Computed values

HSE06 run on (11-20)-oriented NASICON-type silver titanium phosphate surface, terminated by 4 O over P and 2 P, from the bulk band edges finished: IP = 10.02 eV
r2SCAN run on Mg0.938Cr0.062O (#225), random solid solution finished: average nearest-neighbor distance d(Mg–O) = 2.11 Å, average nearest-neighbor distance d(Cr–O) = 2.15 Å
r2SCAN+rVV10 run on (10-1)-oriented SrAgBiSe3 surface (#11), terminated by Sr over Se finished: direction-averaged surface stress (tensile positive) = -0.4 N/m
r2SCAN run on (210)-oriented HfCuGe surface (#62), terminated by Ge over Hf finished: work function = 4.34 eV
r2SCAN with HSE06 band edges run on beta-barium hexafluorozirconate, O atom occupying a F lattice site, 8m site at (0, 0.07, 0.16) (remark: further charges may be stable) finished: unpaired-electron count n_unp at a net charge of +3 = 0.00, unpaired-electron count n_unp at a net charge of +1 = 0.00, unpaired-electron count n_unp at a net charge of 0 = 1, unpaired-electron count n_unp at a net charge of -1 = 0.00
r2SCAN+rVV10 run on (01-1)-oriented C18H10Cl8CuF4N2S2 surface (#2), terminated by H over Cl, from the bulk band edges finished: electron affinity = 4.39 eV
r2SCAN+rVV10 run on (100)-oriented ordered Mg0.75Hg0.25Te surface (#215), terminated by half a plane of Mg over 2 Te, from the bulk band edges finished: electron affinity = 4.95 eV
r2SCAN with HSE06 band edges run on RbOH·H2O (#36), Ba atom occupying a Rb lattice site, at the allowed chemical potentials that minimize its formation energy finished: defect formation energy at mid-gap = 0.45 eV